{"compound": "W₃Fe₅", "space_group": "P4/mmm", "system": "P = 4.5 GPa", "method": "DFT (PBEsol)", "volume [Å³/atom]": 12.4}
{"compound": "B3 magnesium selenide", "system": "+3% (110) biaxial strain, out-of-plane dimension fixed", "method": "HSE06+BSE", "refractive index at 589 nm with excitons": 2.491, "lab value": "unstrained MgSe (phase not stated): refractive index = 2.44 (at 589 nm)"}